Calculated properties

the reaction RuCl4(g) + Si2H6(g) → Ru(s) + 2 SiCl2(g) + 3 H2(g) / RPBE//rev-vdW-DF2 (remark: this method missed its lab check, putting depositions too far uphill) / electronic reaction energy -2.01 eV / reaction free energy with each gas at 1 bar (200 °C) -3.94 eV / reaction free energy with each gas at 1 bar (300 °C) -4.30 eV / reaction free energy with each gas at 1 bar (400 °C) -4.66 eV
the reaction Mo(CH2CHCH2)Cp(CO)2(g) + 4 HCHO(g) → Mo(s) + 4 C2H2(g) + 6 CO(g) + 5 H2(g) / optB88-vdW//rev-vdW-DF2 (remark: this method missed its lab check, putting depositions too far uphill) / electronic reaction energy 12.24 eV / reaction free energy with each gas at 1 bar (200 °C) 4.03 eV / reaction free energy with each gas at 1 bar (300 °C) 2.60 eV / reaction free energy with each gas at 1 bar (400 °C) 1.17 eV
reaction 1/2 [RhCl(CO)2]2(g) + 1/2 chd(g) → Rh(s) + 1/2 C6H6(g) + 2 CO(g) + HCl(g), chd: 1,3-cyclohexadiene / rev-vdW-DF2 (remark: this method missed its lab check, putting depositions too far uphill) / electronic reaction energy 1.50 eV / reaction free energy with each gas at 1 bar (200 °C) -0.33 eV / reaction free energy with each gas at 1 bar (300 °C) -0.67 eV / reaction free energy with each gas at 1 bar (400 °C) -1.01 eV